Simulation summary

r2SCAN+D3(BJ) gives monoclinic La4H11F in Cm, No. 8 an enthalpy of formation of -1.0 eV atom⁻¹. PET-OMat-S (machine-learned potential) gives hexagonal TiCo6Ge6 in P6/mmm, No. 191 an enthalpy of formation of -0.3 eV atom⁻¹. PET-OMat-S (machine-learned potential) gives Cr5W2 in I4/mmm a volume per atom of 13 Å3/atom. LDA gives InGa3Al2N6 in C222 (-3% biaxial strain in the (001) plane, other dimensions held) a calculated energy band gap of 2.2 eV. HSE gives monoclinic LiSeAsTe in Cm, No. 8 a calculated minimum direct energy gap of 0.516 eV. r²SCAN predicts that trigonal Ba3CaSn2O9 in P-3m1, No. 164 has a volume per atom of 15 Å3/atom. rev-vdW-DF2 predicts that trigonal NbSn4S8Se2 in P3m1, No. 156 has a volume per atom of 23 Å3/atom. BEEF-vdW gives BaCaCu4O6 in P21/m a volume per atom of 15 Å3/atom. GW (G0W0 from r2SCAN) gives tetragonal LaVSe4 in I4_1/a, No. 88 a calculated energy band gap of 1.4 eV. r2SCAN+rVV10 predicts that monoclinic SnPb7Se4Te4 in Pm, No. 6 has a volume per atom of 31 Å3/atom. r²SCAN gives cubic BeFe2Si in Fm-3m, No. 225 an enthalpy of formation of -0.1 eV atom⁻¹. r2SCAN+rVV10 gives tetragonal Cu3CdSn2O6 in P4mm, No. 99 a volume per atom of 13 Å3/atom. BEEF-vdW gives monoclinic HfTa2Pt2S10 in C2/m, No. 12 (+3% biaxial strain in the (001) plane) a calculated energy band gap of 0.0 eV. MS-PBEl predicts that tetragonal Y2Cu4As5 in I4/mmm, No. 139 has a calculated energy band gap of 0.0 eV. GGA-PBEsol predicts that tetragonal Fe6CoSi in P4/mmm, No. 123 (+1.5% biaxial strain in the (110) plane, other dimensions held) has a DOS within ~0.2 eV of E_F of 0.756 states/eV per atom, a degree of spin polarisation around E_F of -20.00 %, a highest spin moment of any atom of 2.398 Bohr magnetons and a ⟨σ_∥⟩ (tension positive) of 6.139 GPa. BEEF-vdW gives tetragonal Ti2ZnRh5 in I4/mmm, No. 139 a volume per atom of 14 Å3/atom. r²SCAN predicts that trigonal BaMnOsO6 in P312, No. 149 has a highest spin moment of any atom of 2.693 Bohr magnetons. r2SCAN+D3(BJ) predicts that monoclinic TaPtSe4 in P2/m, No. 10 has a density ρ of 8.448 g/cm³ and a mean NN distance of 2.547 Å. LDA gives cubic LiAu2 in Fd-3m, No. 227 an enthalpy of formation of -0.3 eV atom⁻¹. SCAN+rVV10 predicts that ScPd5As in P4/mmm has a calculated energy band gap of 0.0 eV. MVS gives Au2CdPbS3Te in Cm (on the lattice of Ag2CdPbS3Te) (remark: doubtful: a control may not isolate what it is meant to, or may not be quite as described) a DOS within ~0.2 eV of E_F of 0.429 states/eV per atom. vdW-DF-cx gives trigonal CuZnO2 in P3m1, No. 156 (-1% uniaxial strain along [1-100]) a DOS within ~0.2 eV of E_F of 0.689 states/eV per atom, a mean magnitude of the group velocity on the Fermi surface of 2.150 10⁵ m/s, an energy relative to the unstrained structure of 0.110 meV/atom and a uniaxial stress σ (positive in tension) of -0.632 GPa. PET-OMat-S (machine-learned potential) predicts that monoclinic Fe5CoNi in Cm, No. 8 has an enthalpy of formation of 0.0 eV atom⁻¹. SevenNet-0 (machine-learned potential) gives tetragonal Nb2Co2In in P4/mbm, No. 127 (-1.5% uniaxial strain along [100]) a volume per atom of 15 Å3/atom. PET-OMat-S (machine-learned potential) predicts that Ni2In in Pnma has a G_Hill of 47.86 GPa, a VRH-averaged elastic modulus E of 128.8 GPa, a Voigt-Reuss-Hill Poisson ratio ν_VRH of 0.346, an aggregate compressional wave velocity V_P of 4.680 km/s, a transverse wave speed c_T in a polycrystalline solid of 2.273 km/s and a Θ_D (elastic) of 316.5 K. SevenNet-0 (machine-learned potential) gives cubic TaPd7 in Fm-3m, No. 225 an enthalpy of formation of -0.3 eV atom⁻¹. r²SCAN predicts that Pb3Hg4STe6 in R3m has a density ρ of 6.769 g/cm³, a mean NN distance of 2.860 Å, a lattice constant a of 4.671 Å, a unit cell dimension c of 86.53 Å and a mean bond length between the Pb site and its 4 nearest neighbours of 3.086 Å. evGW@r2SCAN gives triclinic MgLiCuSiSTe3 in P1, No. 1 a calculated energy band gap of 2.3 eV. PBEsol+SOC predicts that rhombohedral Fe2Se3 in R-3, No. 148 has a net magnetization of 0.4 μ_B/atom. MS0 predicts that monoclinic Ru3Pt2Ag in Cm, No. 8 (remark: doubtful: it includes the strain energy of another functional's geometry) has an enthalpy of formation of 0.2 eV atom⁻¹. r²SCAN predicts that orthorhombic W3CP in Cmcm, No. 63 has a density ρ of 15.38 g/cm³, a mean NN distance of 2.184 Å, a lattice constant a of 3.182 Å, a unit-cell edge length b of 10.41 Å, a unit cell dimension c of 7.752 Å and a mean bond length between the W site and its 2 nearest neighbours of 2.145 Å. HSE gives trigonal GeAs4S7 in P-3m1, No. 164 a calculated minimum direct energy gap of 0.947 eV.